Simulation summary

Task: estimate the MACE-MPA-0 (machine-learned potential) result for Ti2PtNiSi2 (Pmn21).
Answer: lowest optical phonon at the zone centre (negative if imaginary) 84.04 cm⁻¹

Task: estimate the r2SCAN+SOC result for monoclinic intermetallic BaPdZnGa (#8).
Answer: density of states within about 0.4 eV of the Fermi level 0.568 states/eV per atom

Q: What does r2SCAN give for tetragonal intermetallic SrPb4 (#139) (remark: without LO-TO splitting)?
A: The highest zone-center phonon frequency is 103 cm⁻¹.

Q: What does r2SCAN give for HfTiSn2C4 (P3m1)?
A: The hole mass (harmonic mean over directions) is 0.491 m_e.